Calculated properties

SiSe$_{2}$ (space group Ibam, #72) / HSE06 / calculated least direct gap 3.48 eV / density 2.90 g/cm³ / energy above competing phases -539 meV/atom; vs measured: SiSe2 (phase not stated): density = 3.665 g/cm³